Simulation summary

formula & space group & functional & result \\
\hline
FeTi$_{2}$Te$_{4}$ & C2/m & PBEsol+DMFT & calculated band gap 0.00 eV \\
FeCo$_{5}$ & Cmmm & DFT-LDA & net magnetic moment 1.72 μB/atom \\
MnRh5Ga6 & Immm & HSE06 hybrid DFT & calculated band gap 0.00 eV \\
Fe$_{2}$CrMn & Fm$\bar{3}$m & DFT (PBEsol) & volume 10.8 Å³/atom \\